DFT results

Within LAK on r²SCAN geometries, the 48 In atoms in amorphous indium-gallium oxide (2:1 In:Ga) (quenched sample no. 4, free of defects) (remark: such values missed their lab check, which had only other elements; a learned potential made the glass) is found to have a mean size of the quadrupole coupling C_Q of ¹¹⁵In (over all) of 212 MHz, a mean size of the quadrupole coupling C_Q of ¹¹⁵In (over the 17 bonded to 5 O) of 247 MHz, a mean size of the quadrupole coupling C_Q of ¹¹⁵In (over the 27 bonded to 6 O) of 189 MHz and a mean size of the quadrupole coupling C_Q of ¹¹⁵In (over the 4 bonded to 7 O) of 221 MHz.